The (O_i–C_i) defect complex in diamond cubic Si (space group Fd-3m) (charge +1, Cs symmetry, local vibrational mode: the 3rd highest of 4) was studied in PBEsol at r2SCAN's lattice, where its vibrational wavenumber in the harmonic approximation using a cell with 64 sites and a single k point equals 718 1/cm.
The point defect H_i in wurtzite BeO (space group P63mc) (charge -1, C3v symmetry, local vibrational mode: the highest of 2, 2-fold degenerate) was studied in RPBE at r2SCAN's lattice, where its harmonic vibrational wavenumber equals 2036 1/cm.